Q: What does r²SCAN+U give for Co2Fe6VO8(PO4)3 (space group Pm)?
A: The maximum on-site magnetic moment is 3.90 μ_B, the net magnetization is 0.06 T and the E(lowest non-FM order) − E(FM) is -76 meV per magnetic atom.

Q: What does r²SCAN+rVV10 give for Fe2TaAs3 (space group Pmn21, No. 31)?
A: The maximum on-site magnetic moment is 2.60 μ_B, the net magnetization is 0.10 T, the spin polarization ratio at the Fermi energy (absolute value) is 0.00 % and the E(lowest non-FM order) − E(FM) is -113 meV per magnetic atom.

Q: What does HSE06 hybrid DFT give for VCu2O5 (space group P-1, No. 2)?
A: The maximum on-site magnetic moment is 0.74 μ_B and the net magnetization is 0.12 T.

Q: What does r2SCAN meta-GGA give for SnCr3La (space group Pmma, No. 51)?
A: The maximum on-site magnetic moment is 3.08 μ_B, the net magnetization is 0.00 T and the spin polarization ratio at the Fermi energy (absolute value) is 0.00 %.

Q: What does r²SCAN+rVV10 give for CrAlScFeTe6 (space group P-1, No. 2)?
A: The maximum on-site magnetic moment is 3.16 μ_B, the net magnetization is 0.00 T, the spin polarization ratio at the Fermi energy (absolute value) is 0.00 % and the E(lowest non-FM order) − E(FM) is -77 meV per magnetic atom.

Q: What does r²SCAN+U+rVV10 give for ordered MnSn0.5Si0.5O3 (space group I41/acd, No. 142) (remark: the magnetic order is undecided)?
A: The maximum on-site magnetic moment is 4.35 μ_B, the net magnetization is 0.00 T and the E(lowest non-FM order) − E(FM) is -14 meV per magnetic atom.

Q: What does r2SCAN meta-GGA give for CrAlSc3N5 (space group P3m1, No. 156)?
A: The maximum on-site magnetic moment is 2.28 μ_B, the net magnetization is 0.00 T and the E(lowest non-FM order) − E(FM) is -154 meV per magnetic atom.

Q: What does r²SCAN+rVV10 give for CoMo2As3 (space group C2/m, No. 12) (remark: the magnetic order is undecided)?
A: The maximum on-site magnetic moment is 1.01 μ_B, the net magnetization is 0.13 T, the spin polarization ratio at the Fermi energy (absolute value) is 5 % and the E(lowest non-FM order) − E(FM) is 3 meV per magnetic atom.

Task: estimate the r2SCAN meta-GGA result for Cr3CuTeS4 (space group Pna21, No. 33) (remark: the magnetic order is undecided).
Answer: maximum on-site magnetic moment 2.88 μ_B, net magnetization 0.42 T and E(lowest non-FM order) − E(FM) -3 meV per magnetic atom

Q: What does r2SCAN meta-GGA give for FeYC2 (space group Amm2, No. 38)?
A: The maximum on-site magnetic moment is 1.80 μ_B, the net magnetization is 0.00 T, the spin polarization ratio at the Fermi energy (absolute value) is 0.00 % and the E(lowest non-FM order) − E(FM) is -29 meV per magnetic atom.

Q: What does r2SCAN meta-GGA give for TiVPd2Si2 (space group Pmn21) (remark: the magnetic order is undecided)?
A: The maximum on-site magnetic moment is 1.58 μ_B, the net magnetization is 0.14 T, the spin polarization ratio at the Fermi energy (absolute value) is 5 % and the E(lowest non-FM order) − E(FM) is 1.3 meV per magnetic atom.

Task: estimate the r2SCAN meta-GGA result for GaCr2Ti2C3 (space group P63/mmc, No. 194) (remark: the magnetic order is undecided).
Answer: maximum on-site magnetic moment 1.86 μ_B, net magnetization 0.53 T, spin polarization ratio at the Fermi energy (absolute value) 36 % and E(lowest non-FM order) − E(FM) 1 meV per magnetic atom

Q: What does r2SCAN meta-GGA give for ZrNb3Mn8 (space group Cm)?
A: The maximum on-site magnetic moment is 3.09 μ_B, the net magnetization is 0.00 T and the spin polarization ratio at the Fermi energy (absolute value) is 0.00 %.

Q: What does r2SCAN meta-GGA give for Fe5B3 (space group I4/mcm, No. 140)?
A: The maximum on-site magnetic moment is 2.42 μ_B, the net magnetization is 1.88 T, the spin polarization ratio at the Fermi energy (absolute value) is 21 % and the E(lowest non-FM order) − E(FM) is 102.8 meV per magnetic atom.

Q: What does r²SCAN+U+rVV10 give for NiNbF8 (space group P-1) (remark: the magnetic order is undecided)?
A: The maximum on-site magnetic moment is 1.68 μ_B, the net magnetization is 0.09 T and the E(lowest non-FM order) − E(FM) is 0.0 meV per magnetic atom.

Task: estimate the r2SCAN meta-GGA result for MnTi6C6N (space group R-3, No. 148).
Answer: maximum on-site magnetic moment 2.42 μ_B, net magnetization 0.00 T, spin polarization ratio at the Fermi energy (absolute value) 0.00 % and E(lowest non-FM order) − E(FM) -38 meV per magnetic atom

Q: What does r2SCAN meta-GGA give for Ba3SrZn2Ir2O12 (space group Pn-3m)?
A: The maximum on-site magnetic moment is 1.12 μ_B, the net magnetization is 0.00 T and the E(lowest non-FM order) − E(FM) is -54 meV per magnetic atom.

Task: estimate the r2SCAN meta-GGA result for GaZrO4 (space group P-1).
Answer: maximum on-site magnetic moment 0.56 μ_B, net magnetization 0.00 T and E(lowest non-FM order) − E(FM) -10 meV per magnetic atom

Q: What does r2SCAN meta-GGA give for W2FePd (space group P-1)?
A: The maximum on-site magnetic moment is 3.30 μ_B and the spin polarization ratio at the Fermi energy (absolute value) is 30 %.

Task: estimate the r2SCAN meta-GGA result for Ti3CrCo6Si2 (space group P3m1).
Answer: maximum on-site magnetic moment 2.99 μ_B, net magnetization 0.52 T, spin polarization ratio at the Fermi energy (absolute value) 4 % and E(lowest non-FM order) − E(FM) 19 meV per magnetic atom

Q: What does r2SCAN meta-GGA give for Co2SbO6 (space group P-31m, No. 162)?
A: The maximum on-site magnetic moment is 0.30 μ_B, the net magnetization is 0.14 T, the spin polarization ratio at the Fermi energy (absolute value) is 100 % and the E(lowest non-FM order) − E(FM) is 10 meV per magnetic atom.

Task: estimate the r2SCAN meta-GGA result for V2Nb3O8 (space group P-1, No. 2) (remark: the magnetic order is undecided).
Answer: maximum on-site magnetic moment 1.84 μ_B, net magnetization 0.08 T and E(lowest non-FM order) − E(FM) -133 meV per magnetic atom

Q: What does r2SCAN meta-GGA give for MoTi2Te4 (space group P21/m, No. 11) (remark: the magnetic order is undecided)?
A: The maximum on-site magnetic moment is 1.32 μ_B, the net magnetization is 0.00 T, the spin polarization ratio at the Fermi energy (absolute value) is 0.00 % and the E(lowest non-FM order) − E(FM) is -14.2 meV per magnetic atom.

Task: estimate the r²SCAN+rVV10 result for BiGeRuO7 (space group P21, No. 4).
Answer: maximum on-site magnetic moment 0.33 μ_B, net magnetization 0.00 T and E(lowest non-FM order) − E(FM) -10 meV per magnetic atom